Compound; Space group; Case; Theory; Remark; Result
In5P4As; R-3m; (11-20) surface, 7.7 Å film; HSE; -; electron work function 4.88 eV
tetragonal YHf₂Rh₃; P4/mmm, No. 123; (101) facet, 9.2 Å thick film; r²SCAN; -; "⟨d_NN⟩ 2.681 Å; z_max − z_min of the slab's atomic positions 7.832 Å; min. internuclear distance 2.565 Å"
triclinic BaAu₂SnSe₃S; P1, No. 1; -; HSE; -; effective mass of electrons 0.37 m_e
monoclinic Pb₃CdSeTe₃; Cm, No. 8; -; r²SCAN; -; effective mass of electrons 0.20 m_e
MgZrN₂; -; (001) slab, ~11 Å thick ({11-20} of the parent hexagonal lattice), outermost Mg replaced by Cd; DFT-LDA; -; E_vac − E_CBM 2.55 eV
orthorhombic MoCu₄Ni₃; Pmm2, No. 25; -; r²SCAN; -; "electronic density of states near the Fermi level (within about 0.4 eV) 0.845 states/eV per atom; G_Hill 61.84 GPa; Hill-averaged Young's modulus 167.6 GPa; ν_VRH 0.355; polycrystalline P-wave velocity 5.423 km s⁻¹; v_t (polycrystal) 2.572 km s⁻¹"
tetragonal CaLa₂ThN₄; I4/mmm, No. 139; (100) facet, 10.2 Å thick film; r2SCAN+D4; -; surface energy 0.81 J m-2
hexagonal MgLaZn; P6̄2m, No. 189; (101̄0) facet, 12.7 Å thick film; r²SCAN; doubtful; electronic density of states near the Fermi level (within about 0.2 eV) 0.971 states/eV per atom